formula, case, theory, remark, k_t² [%]
Mg/Ti co-substituted wurtzite AlN with cation-site fractions of 8.33% Mg and 8.33% Ti, "stress-free, one quasi-random Al40Mg4Ti4N48 cell", HSE06, the same calculation in r2SCAN+rVV10 missed its lab check, 10.2
Be/Ge co-substituted wurtzite AlN with cation-site fractions of 4.17% Be and 4.17% Ge, "stress-free, one quasi-random Al44Be2Ge2N48 cell", HSE06, the same calculation in r2SCAN+rVV10 missed its lab check, 6.4
Sc-substituted wurtzite GaN (16.7% cation-site substitution), "(0001) film at +1% biaxial strain, one quasi-random Ga40Sc8N48 cell", PBEsol, not checked against measurements, 5.9
La-substituted wurtzite GaN (41.7% cation-site substitution), "stress-free, one quasi-random Ga28La20N48 cell", LDA, not checked against measurements, 4.7
Ga/Y co-substituted wurtzite AlN with cation-site fractions of 8.33% Ga and 8.33% Y, "stress-free, one quasi-random Al40Ga4Y4N48 cell", r²SCAN, the same calculation in r2SCAN+rVV10 missed its lab check, 7.0
Zn/V co-substituted wurtzite AlN with cation-site fractions of 8.33% Zn and 4.17% V, "stress-free, one quasi-random Al42Zn4V2N48 cell", r²SCAN, the same calculation in r2SCAN+rVV10 missed its lab check, 5.4
Zn/Sn co-substituted wurtzite AlN with cation-site fractions of 25% Zn and 25% Sn, "stress-free, one quasi-random Al24Zn12Sn12N48 cell", PBEsol, "the same calculation in r2SCAN+rVV10 missed its lab check; the gap is narrow, which makes responses unsure", 5.0
Ga/Y co-substituted wurtzite AlN with cation-site fractions of 16.7% Ga and 16.7% Y, "stress-free, one quasi-random Al32Ga8Y8N48 cell", LDA, the same calculation in r2SCAN+rVV10 missed its lab check, 9.9
La-substituted wurtzite AlN (33.3% cation-site substitution), "stress-free, one quasi-random Al32La16N48 cell", PBEsol, the same calculation in r2SCAN+rVV10 missed its lab check, 4.3
Mg/Ge co-substituted wurtzite AlN with cation-site fractions of 25% Mg and 25% Ge, "stress-free, one quasi-random Al24Mg12Ge12N48 cell", r2SCAN+rVV10, this method missed its lab check, 5.5
wurtzite AlN with B on 2.08% of the cation sites, "stress-free, one quasi-random Al47BN48 cell", LDA, the same calculation in r2SCAN+rVV10 missed its lab check, 7.8
wurtzite GaN with In on 8.33% of the cation sites, "stress-free, one quasi-random Ga44In4N48 cell", r²SCAN, not checked against measurements, 1.6
Zn/Ti co-substituted wurtzite AlN with cation-site fractions of 8.33% Zn and 8.33% Ti, "(0001) film at 0% biaxial strain, one quasi-random Al40Zn4Ti4N48 cell", r2SCAN+rVV10, this method missed its lab check, 8.2
wurtzite GaN with Ca on 16.7% of the cation sites and Ge on 16.7% of the cation sites, "stress-free, one quasi-random Ga32Ca8Ge8N48 cell", r²SCAN, not checked against measurements, 2.0
wurtzite AlN with Lu on 41.7% of the cation sites, "stress-free, one quasi-random Al28Lu20N48 cell", PBEsol, the same calculation in r2SCAN+rVV10 missed its lab check, 21.1
wurtzite Al0.67Sc0.33N with La on 2.08% of the cation sites, "stress-free, one quasi-random Al31Sc16LaN48 cell", r²SCAN, the same calculation in r2SCAN+rVV10 missed its lab check, 19.2
Mg/Ti co-substituted wurtzite AlN with cation-site fractions of 8.33% Mg and 8.33% Ti, "(0001) film at -1% biaxial strain, one quasi-random Al40Mg4Ti4N48 cell", PBEsol, the same calculation in r2SCAN+rVV10 missed its lab check, 8.2
wurtzite Al0.75Sc0.25N with B on 8.33% of the cation sites, "(0001) film at +3% biaxial strain, one quasi-random Al32Sc12B4N48 cell", r²SCAN, the same calculation in r2SCAN+rVV10 missed its lab check, 29.2
wurtzite AlN with Mg on 12.5% of the cation sites and Sn on 12.5% of the cation sites, "stress-free, one quasi-random Al36Mg6Sn6N48 cell", PBEsol, the same calculation in r2SCAN+rVV10 missed its lab check, 8.9
wurtzite AlN with Si on 8.33% of the cation sites and C on 8.33% of the anion sites, "stress-free, one quasi-random Al44Si4C4N44 cell", LDA, the same calculation in r2SCAN+rVV10 missed its lab check, 7.9
Mg-substituted wurtzite ZnO (33.3% cation-site substitution), "stress-free, one quasi-random Zn32Mg16O48 cell", LDA, not checked against measurements, 11.9
wurtzite Al0.67Sc0.33N with Mg on 2.08% of the cation sites and O on 2.08% of the anion sites, "stress-free, one quasi-random Al31Sc16MgN47O cell", PBEsol, the same calculation in r2SCAN+rVV10 missed its lab check, 26.8
"wurtzite AlN doped with 25% B on the cation sites, with the dopants aligned in continuous columns along the c axis", "stress-free, Al36B12N48 cell", PBEsol, the same calculation in r2SCAN+rVV10 missed its lab check, 5.9
Sc-substituted wurtzite AlN (33.3% cation-site substitution), "stress-free, one quasi-random Al32Sc16N48 cell", r2SCAN+rVV10, this method missed its lab check, 21.0